{"compound": "monoclinic HfO2", "space_group": "P21/c", "system": "N on O's site next to interstitial H, charge +1, spin 1/2, on the O site with 3 Hf at a mean 2.08 Å, about C1 symmetry, nucleus: O with 3 Hf at 2.05 to 2.16 Å, 2.5 Å from the atom with the most spin", "method": "DD-PBE0 on HSE06 geometries", "remark": "this charge is never the stable one; the sign means little, as η is near 1", "nuclear quadrupole coupling constant of ¹⁷O [MHz]": 0.99}